formula  case  method  remark  result
reaction Co(CO)4* → Co(CO)3* + CO* on Si-terminated CoSi2(111) precovered with 5.4 CH3 per nm²  1.12 nm² surface supercell  harmonic transition-state theory on rev-vdW-DF2  this method missed its lab check on clean surfaces' barriers; the surface itself rearranges; only an estimate, as no saddle converged; may be too fast, as any rise to the separated fragments isn't counted  log10 of the forward rate constant in s⁻¹ at 200 °C 9.6; log10 of the forward rate constant in s⁻¹ at 300 °C 10.2; log10 of the forward rate constant in s⁻¹ at 400 °C 10.6
reaction Ir(EtCp)(cod)* + O* → Ir(cyclo[CH2CH2CHCHCH2CHCHCH])(EtCp)* + OH* on Ir(100)  cod: 1,5-cyclooctadiene  harmonic transition-state theory on rev-vdW-DF2  this method missed its lab check on barriers  log10 of the forward rate constant in s⁻¹ at 200 °C, per site at unit coverages 3.2; log10 of the forward rate constant in s⁻¹ at 300 °C, per site at unit coverages 4.9; log10 of the forward rate constant in s⁻¹ at 400 °C, per site at unit coverages 6.1
elementary step H2(ads) + Br(ads) → HBr(ads) + H(ads) on Mo/Si-terminated tetragonal MoSi2(110)  -  harmonic transition-state theory on RPBE//rev-vdW-DF2  -  log10 of the forward rate constant in s⁻¹ at 200 °C, per site at unit coverages -1.7; log10 of the forward rate constant in s⁻¹ at 300 °C, per site at unit coverages 0.7; log10 of the forward rate constant in s⁻¹ at 400 °C, per site at unit coverages 2.5; log10 of the reverse rate constant in s⁻¹ at 300 °C, per site at unit coverages 12.0
H2* → 2 H* on the (100) facet of RuAl, Al-terminated and precovered with 14.9 Al per nm²  1.07 nm² surface supercell  harmonic transition-state theory on RPBE//rev-vdW-DF2  the layer is metastable  log10 of the forward rate constant in s⁻¹ at 200 °C 2.8; log10 of the forward rate constant in s⁻¹ at 300 °C 4.0; log10 of the forward rate constant in s⁻¹ at 400 °C 4.8; log10 of the reverse rate constant in s⁻¹ at 300 °C, per site at unit coverages 5.8; log10 of the fraction of gas-phase collisions with the surface that lead to reaction at 300 °C -8.0
reaction AlH3(N(CH3)3)* → AlH3* + N(CH3)3* on Al/Ir-terminated IrAl(110) precovered with 3.9 Al per nm²  1.02 nm² surface supercell  harmonic transition-state theory on rev-vdW-DF2  this method missed its lab check on clean surfaces' barriers; the surface itself rearranges; the barrier may be far too high, as the path may not begin at the reactant's lowest pose; only an estimate, as no saddle converged; may be too fast, as any rise to the separated fragments isn't counted  log10 of the forward rate constant in s⁻¹ at 200 °C 5.9; log10 of the forward rate constant in s⁻¹ at 300 °C 7.4; log10 of the forward rate constant in s⁻¹ at 400 °C 8.5
breakdown of Hf(NH2)F4 already adsorbed on Hf/N-terminated HfN(100) into HfF4* and NH2*  -  harmonic transition-state theory on rev-vdW-DF2  this method missed its lab check on barriers  log10 of the forward rate constant in s⁻¹ at 200 °C -1.3; log10 of the forward rate constant in s⁻¹ at 300 °C 1.1; log10 of the forward rate constant in s⁻¹ at 400 °C 2.9; log10 of the reverse rate constant in s⁻¹ at 300 °C, per site at unit coverages 10.4
reaction Cu(P(CH3)3)(Cp)* → Cu(Cp)* + P(CH3)3* on Al-terminated θ-CuAl2(001) precovered with 6.0 C2H5 per nm²  1.83 nm² surface supercell  harmonic transition-state theory on RPBE//rev-vdW-DF2  the surface itself rearranges; it may split as it lands; the layer rearranges into a higher form than its reference, and a lower one may exist; the search may have missed a lower arrangement of the layer; getting through the layer probably has a higher barrier; may be too fast, as any rise to the separated fragments isn't counted; the reactant is unbound in this method, so this means little  log10 of the forward rate constant in s⁻¹ at 200 °C -23.7; log10 of the forward rate constant in s⁻¹ at 300 °C -17.6; log10 of the forward rate constant in s⁻¹ at 400 °C -13.3
reaction of adsorbed NH3 with adsorbed Cl to give adsorbed NH2 and adsorbed HCl on Mo(321) pre-covered with 7.2 Cl atoms per nm²  1.11 nm² surface supercell  harmonic transition-state theory on optB88-vdW//rev-vdW-DF2  the same calculation in rev-vdW-DF2 missed its lab check on clean surfaces' barriers; the barrier may be too high, as the path starts above the reactants' lowest state; the layer rearranges into a higher form than its reference, and a lower one may exist  log10 of the forward rate constant in s⁻¹ at 200 °C, per site at unit coverages -7.6; log10 of the forward rate constant in s⁻¹ at 300 °C, per site at unit coverages -4.0; log10 of the forward rate constant in s⁻¹ at 400 °C, per site at unit coverages -1.6; log10 of the reverse rate constant in s⁻¹ at 300 °C, per site at unit coverages 5.1